Crystal  Symmetry  Theory  Average volume per atom [A^3/atom]
BaNb3O9Sr2  P4/mmm  SevenNet-0 (machine-learned potential)  14
TaRuIrCo  Pmmm  PET-OMat-S (machine-learned potential)  14